Simulation summary

[r²SCAN+rVV10] (2×1)-reconstructed Si(100) surface with each dimer atom capped by a single Cl, etch step (*Si)2(*SiCl)Si• + HCl(g) → (*Si)2(*SiCl)SiCl + H(g) (the dangling bond taking Cl from HCl), 1.18 nm² cell: interatomic distance between the newly bonded Si and Cl atoms in the product = 2.06 Å